DFT results

SiBrN(CH3)2* dissociation to SiN(CH3)2* + Br* over Si-terminated HfSi(210) (lattice constants b < c < a) by harmonic transition-state theory on RPBE//rev-vdW-DF2 -> log10 of the forward rate constant in s⁻¹ at 200 °C 12.1, log10 of the forward rate constant in s⁻¹ at 300 °C 12.2, log10 of the forward rate constant in s⁻¹ at 400 °C 12.3, common logarithm of the rate constant of the back reaction in s⁻¹ per site, at 300 °C and unit coverages 8.8